* CdHgTe2 (P3m1), -1.2% strain applied along the [1-100] axis: PET-OMAD-S (machine-learned potential) energy relative to the unstrained cell 0.483 meV/atom, uniaxial stress, positive in tension -0.382 GPa
* GaIn3Te4 (I422), biaxially strained by +3% in the (001) plane, cell otherwise fixed: MACE-MPA-0 (machine-learned potential) energy relative to the unstrained cell 8.648 meV/atom, mean in-plane stress, positive in tension 1.325 GPa
* RuNiAl2 (P4/mmm), +2% biaxial strain in the (110) plane, other dimensions held: PET-MAD-S 1.6 (machine-learned potential) energy relative to the unstrained cell 12.98 meV/atom, mean in-plane stress, positive in tension 7.879 GPa
* CsCl-type CsAu (Pm-3m), +2.4% uniaxial strain along [001], other dimensions held: PBE+D4 energy relative to the unstrained cell 1.530 meV/atom, uniaxial stress, positive in tension 0.495 GPa
* AlInN2 (P3m1), -4.5% strain applied along the [0001] axis: PET-OMat-S (machine-learned potential) energy relative to the unstrained cell 23.08 meV/atom, uniaxial stress, positive in tension -11.69 GPa
* CdZnO2 (Cm), -1% biaxial strain in the (001) plane: GGA-PBE energy relative to the unstrained cell 1.136 meV/atom, mean in-plane stress, positive in tension -1.210 GPa
* Cd3MgO4 (P3m1), +0.5% strain applied along the [0001] axis: PET-OMAD-S (machine-learned potential) energy relative to the unstrained cell 0.080 meV/atom, uniaxial stress, positive in tension 0.360 GPa
* RuCuAl4 (P21/m), +1.5% uniaxial strain along [001]: PET-MAD-S 1.6 (machine-learned potential) energy relative to the unstrained cell 1.514 meV/atom, uniaxial stress, positive in tension 2.122 GPa
* YScTa2O8 (P2), +1.6% biaxial strain in the (001) plane: GGA-PBEsol energy relative to the unstrained cell 4.504 meV/atom, mean in-plane stress, positive in tension 3.971 GPa
* WNb2 (P-3m1), +0.5% biaxial strain in the (0001) plane: PET-OMAD-S (machine-learned potential) energy relative to the unstrained cell 0.481 meV/atom, mean in-plane stress, positive in tension 0.928 GPa
* NiPtV (C2/c), biaxially strained by +2.4% in the (001) plane, cell otherwise fixed: SevenNet-0 (machine-learned potential) energy relative to the unstrained cell 20.52 meV/atom, mean in-plane stress, positive in tension 9.867 GPa
* InGa2As2Sb (Imm2), +1% biaxial strain in the (001) plane: LDA energy relative to the unstrained cell 1.462 meV/atom, mean in-plane stress, positive in tension 0.906 GPa